DFT results

(10-11)-oriented Cu2Cr3TaS8 surface (R-3m, #166), outermost layer half a plane of Cr, subsurface Cu | r2SCAN | perpendicular relaxation of the outermost chromium atoms away from the slab's central plane: -0.37 Å
CaPtSi3 (I4mm, #107), neutral V_Ca center, Ca-rich | r2SCAN | unrelaxed defect formation energy: 3.54 eV | net magnetic moment change Δμ: 0.0 μ_B
Co2FeAl0.75Si0.25 (Fm-3m, #225), statistically disordered mixed crystal | r2SCAN | average sphere-integrated spin moment magnitude per Co atom: 1.36 μ_B | average sphere-integrated spin moment magnitude per Fe atom: 2.98 μ_B | average sphere-integrated spin moment magnitude per Al atom: 0.08 μ_B
Si2BAs (I-42d, #122), neutral V_As center, As-rich | r2SCAN | formation energy: 3.6 eV
(10-11)-oriented zeta′-Au5Sn surface, outermost layer half a plane of Sn, subsurface Au | r2SCAN | perpendicular relaxation of the outermost tin atoms away from the slab's central plane: 0.07 Å
Y2Cu2O5 (Pna21), neutral O vacancy, site 4a at 0.12 0.35 0.16, O-rich | r2SCAN | formation energy: 3.3 eV
Ca3BN3 (P4/mmm, #123), Ca_i center, in the growth that favours it most | r2SCAN with HSE06 band edges (remark: further charges may be stable) | formation energy with the Fermi level at midgap: 3.74 eV
Y3GaS6 (Cmc21, #36), N_S center, site 8b at 0.16 0.23 0.8 | r2SCAN with HSE06 band edges | (+/−) level relative to the valence band maximum: 0.83 eV | (+/−) level's depth below the conduction band minimum: 2.27 eV
GaN (gallium nitride), Zn_Ga–B_Ga complex | HSE06 | (0/−) level relative to the valence band maximum: 0.54 eV | (0/−) level's depth below the conduction band minimum: 2.65 eV
Cu3Si (Pm-3m), neutral Si vacancy, Si-rich | r2SCAN | formation energy: 0.8 eV
C, Sn migration by the interstitial mechanism, diamond-cubic, charge +2 | CCSD(T) embedded in RPA+ (remark: r2SCAN's barrier changed by -0.55 eV from the smaller supercell to the larger, so it may not be converged in the cell's size; In r2SCAN a form with the displaced host atom further from the guest, or the host further rearranged, lies up to 0.5 eV below the lowest compact form; In earlier runs, with structures that HSE06 relaxed itself, its barrier was 4.29 eV, so r2SCAN's may not suit this or the later methods; HSE06's own value at that k-point differs by 0.38 eV from that with the cell's usual sampling, so the defect's levels disperse or its state differs) | energy barrier for migration in three dimensions: 3.98 eV
corundum-type Mg4Ta2O9 (P-3c1, #165), F_O center, site 6f at 0.29 0 0.25 | r2SCAN with HSE06 band edges | PL band width W(300 K) for hole capture by the 0 state: 0.76 eV